Calculations on ZrNiSi2 in Pmn21, no. 31 with DFT-PBE yield a longest Ni bond length in the first coordination shell of 2.643 angstrom. With DFT-PBE, we obtain for MgCo2O3 in P3m1 (remark: not the ground state) a net magnetization of 0.99 μB/atom. Calculations on Ge3Si3N8 in Cc (+2% biaxial strain in the (001) plane) with GLLB-SC (remark: doubtful) yield a harmonic average of the effective mass of holes over crystal directions of 1.429 m0. As measured, unstrained WSe2 (P63/mmc) has a refractive index of 4.5. With PBE+D3(BJ), we obtain for 2H-WSe2 ([1-100], [0001] shear strain component = +3%) a softest optical mode frequency at q = 0 (negative if unstable) of 23.77 cm-1, a mean high-frequency relative permittivity of 13.10 and a long-wavelength refractive index n_∞ averaged over polarisation directions of 3.619. With DFT-PBEsol, we obtain for BeSnCTe in R3m, no. 160 (remark: doubtful: it includes the strain energy of another functional's geometry) a ΔH_f of 0.69 eV per atom. Calculations on ScBiAl2O6 in R3, no. 146 (+1% equibiaxial strain in (0001)) with DFT-PBE yield a cell volume per atom of 10.9 Å3/atom. With DFT (LDA), we obtain for Al7Ga2P3As6 in Cm (-4.5% uniaxial strain along [100]) a harmonic average of the effective mass of holes over crystal directions of 0.231 m0. Calculations on Mg2STe in P4/mmm, no. 123 (under 4 GPa pressure) with DFT (r2SCAN) yield a relative volume change of -5.621 %. Calculations on CoPt2RuSi4 in Pm with LDA (VWN) yield an electronic density of states near the Fermi level (within about 0.2 eV) of 0.298 states/eV per atom and a largest on-site spin moment of 0.000 μ_B. With DFT-PBEsol, we obtain for ZrTi3Si8 in Cm, no. 8 an electronic density of states near the Fermi level (within about 0.4 eV) of 0.278 states/eV per atom. Calculations on MgAu2 in Fd-3m, no. 227 with SevenNet-0 (machine-learned potential) (remark: without LO-TO splitting) yield a highest optical phonon frequency at Γ of 224 cm-1. With PET-OMat-S (machine-learned potential), we obtain for Pb2Hg2S3Se in P3m1, no. 156 (under 1.5 GPa pressure) a cell volume per atom of 31.1 Å3/atom. With revPBE+D3(BJ), we obtain for SrMg2F6 in P-3m1, no. 164 a ΔH_f of -3.48 eV per atom. Experimentally, BiFeO3 (perovskite, R3c) has an ordered moment of 3.7 μB (for Fe, neutron diffraction). With DFT (r2SCAN), we obtain for BiFeO3 in R3c, no. 161 (AFM, alternating (0001) planes) a largest on-site spin moment of 3.944 μ_B. With DFT-PBE, we obtain for CuZnSSe in P3m1, no. 156 (-1% equibiaxial strain in (10-10)) a cell volume per atom of 20.4 Å3/atom. With DFT-PBE, we obtain for Ti2GaAl in Cmmm, no. 65 (uniaxial [010] strain of -0.75%) a cell volume per atom of 16.0 Å3/atom. Calculations on CdHg3Se4 in P-43m, no. 215 (-1% equibiaxial strain in (001)) with DFT-PBEsol yield an E_strain of 0.664 meV atom⁻¹ and an average in-plane normal stress (+ tensile, − compressive) of -0.378 GPa. With PET-MAD-S 1.6 (machine-learned potential), we obtain for Ba3Al2Pb2 in Immm, no. 71 (remark: without LO-TO splitting) a highest optical phonon frequency at Γ of 353 cm-1. Calculations on Ba3Ti2SnO9 in Cmmm (-3% biaxial strain in the (001) plane) with DFT-PBE (remark: doubtful) yield a harmonic average of the effective mass of holes over crystal directions of 1.141 m0 and an E_strain of 26.06 meV atom⁻¹. With DFT-PBEsol, we obtain for Ta2NbN3 in P-6m2, no. 187 a cell volume per atom of 10.7 Å3/atom. With SCAN, we obtain for Al2PAs in P3m1, no. 156 (in the Ga2PAs lattice) a computed minimum direct energy gap of 2.462 eV. Calculations on ZrNb5N6 in P-6m2, no. 187 with DFT-PBEsol yield an electronic density of states near the Fermi level (within about 0.4 eV) of 0.253 states/eV per atom. Calculations on Dy3Ni7B2 in P63/mmc, no. 194 with DFT-PBE yield a ΔH_f of -0.51 eV per atom. With DFT-PBEsol, we obtain for Li2TaNbSe6 in R3 (remark: doubtful) a harmonic average of the effective mass of holes over crystal directions of 0.320 m0. With DFT-PBEsol, we obtain for Cs2HfI6 in Fm-3m, no. 225 a computed minimum direct energy gap of 2.038 eV. With DFT-PBEsol, we obtain for Mg3CdZn2Te6 in P3m1, no. 156 an electron effective mass of 0.11 m0. With SevenNet-0 (machine-learned potential), we obtain for HfMoN2 in Pmm2 a softest optical mode frequency at q = 0 (negative if unstable) of 105.6 cm-1. Calculations on Ta5Nb2Ru7 in P4/mmm, no. 123 (+4.5% equibiaxial strain in (001)) with MACE-MPA-0 (machine-learned potential) yield an E_strain of 34.23 meV atom⁻¹ and an average in-plane normal stress (+ tensile, − compressive) of 2.656 GPa. Calculations on TaNbP2 in Imm2, no. 44 (under uniaxial strain of +4.5% in the [010] direction, other dimensions fixed) with DFT-PBEsol yield a computed bandgap energy of 0.00 eV. With PET-OMAD-S+D3(BJ) (machine-learned potential), we obtain for AgInW2O8 in P2 (remark: without LO-TO splitting) a highest optical phonon frequency at Γ of 866 cm-1. Calculations on SiH4 in Cmcm, no. 63 with RPBE (remark: doubtful: it includes the strain energy of another functional's geometry) yield a ΔH_f of 0.54 eV per atom. With HSE06@PBE, we obtain for CdSnBr4 in C2/m, no. 12 a computed minimum direct energy gap of 3.564 eV.